Simulation summary

Within SCAN, SnSiC2 [P-4m2, tetragonal] is found to have a volume of 13 Å³/atom.
Within MACE-MPA-0 (machine-learned potential), Mg3CdO4 [Pm-3m, cubic] is found to have a volume of 11 Å³/atom.